First-principles data

Crystal; Symmetry; System; Method; r_min(Ge–Cd), charge state q = 0 [Å]; Distance of the Ge atom from the lattice site, charge 0 [Å]
wurtzite CdS; P63mc; Ge on S's site; HSE06; 2.59; 0.06